Computed values

r2SCAN predicts that Ce₂CmN₃ [Immm] has an electrons per atom (filled shells, Cm 5f) of 7.1, a band centre from the Fermi level (filled shells, Cm 5f) of -2.90 eV, an electrons per atom (filled shells, N 2p) of 3.9 and a band centre from the Fermi level (filled shells, N 2p) of -2.88 eV. r2SCAN+rVV10 gives ScGdS₂I₂ [Pmm2] an electron effective mass of 1.70 electron masses. r2SCAN gives Zr₄Mg₃ [P6₃/m] a volume of 22.7 Å³ per atom. r2SCAN gives Ga₂La₃Si₂ [C2/m] a wavelength (dip in reflectance) of 420 nm and a reflectance (dip in reflectance) of 48 %. r2SCAN+rVV10 gives C₁₆H₁₈ClNO₃ [P2₁] an electrons per atom (filled shells, N 2p) of 4.0, a band centre from the valence band top (filled shells, N 2p) of -6.97 eV, an electrons per atom (filled shells, Cl 3p) of 5.1 and a band centre from the valence band top (filled shells, Cl 3p) of -2.79 eV. r2SCAN gives Ca2Ni4InSb3 [P-4m2] a states at the Fermi level of 0.55 per eV per atom. HSE06 predicts that Sc₄SrSi₅O₁₇ [P2₁/m] has a calculated band gap of 6.48 eV. r2SCAN+rVV10 predicts that barium thiosilicate [Pnma] has an electron mass (along b) of 0.40 m_e, an electron mass (along c) of 0.89 m_e and an electron mass (along a) of 3.1 m_e. r2SCAN predicts that IrNiCo [Imm2] has a magnetisation of 1.10 T and a spin polarisation at Fermi level of -30 %. r2SCAN+rVV10 predicts that AuGdS₂ [R3̄m] has a distance to the next valence band of its spin of 0.00 eV. r2SCAN gives ScY₆La [P4/mmm] a states at the Fermi level per eV per atom of its element (La 5d) of 0.62, a states at the Fermi level per eV per atom of its element (La 4f) of 0.10, a states at the Fermi level per eV per atom of its element (Y 4d) of 0.91 and a states at the Fermi level per eV per atom of its element (Sc 3d) of 1.16. r2SCAN predicts that Mn₂SrB₆ [Immm] has an electrons per atom (filled shells, Mn 3d) of 5.7, a band centre from the Fermi level (filled shells, Mn 3d) of -2.77 eV, an electrons per atom (filled shells, B 2p) of 2.6 and a band centre from the Fermi level (filled shells, B 2p) of -4.62 eV.